Simulation summary

When C_i in V2N (divanadium nitride) (space group P-31m) (p(CH4) = p(H2) = 1 bar, assuming no compound formation) is calculated with r2SCAN (remark: not checked against measurements; the lowest interstitial has a host atom off its site, which may take a high barrier to reach; in the undisturbed crystal it would dissolve less, bind to vacancies more strongly and perhaps move faster; beyond the dilute limit, so only a formal value), the common logarithm of the equilibrium C-to-host atom ratio in solid solution at 400 °C is -1.4 and the common logarithm of the equilibrium C-to-host atom ratio in solid solution at 800 °C is 1.3.

We ran PBEsol on rescaled r²SCAN geometries on C_i in Re (rhenium) (space group P6_3/mmc) (p(CH4) = p(H2) = 1 bar, assuming no compound formation) (remark: the same calculation in r2SCAN missed its lab check on heats of solution) and found that its common logarithm of the equilibrium C-to-host atom ratio in solid solution at 100 °C is -10.0 and its common logarithm of the equilibrium C-to-host atom ratio in solid solution at 400 °C is -3.3.